Calculated properties

With r2SCAN meta-GGA, we obtain for a •N≡Si2Ga dangling bond with an added H, near the interface of Si3N4 on polar-face GaN (GaN(0001)/a-Si3N4, Ga face, interface 1, distance 1.4 Å into a-Si3N4) (remark: one site in one model; shallow levels aren't counted; a lower structure may be missing; a form with H as a separate proton is probably lower) a stable charge state q for E_F anywhere in the GaN band gap of 0.00 e.
With r2SCAN meta-GGA, we obtain for V_N near the Al0.5Ga0.5N/GaN(0001) interface, with the Al0.5Ga0.5N pseudomorphic (interface 1: Ga-polar GaN(0001) against Al0.5Ga0.5N, site 1.6 Å into GaN with 4 Ga neighbours) (remark: one site in one model; shallow levels aren't counted) a stable charge state q for E_F anywhere in the GaN band gap of 1 e.
With r2SCAN meta-GGA, we obtain for carbon on the gallium site near the Al2O3/GaN(0001) interface (at a depth of 5.9 Å in GaN, measured from interface 1 between its Ga face (0001) and Al2O3) (remark: one site in one model; shallow levels aren't counted) a stable charge state q for E_F anywhere in the GaN band gap of 1 e.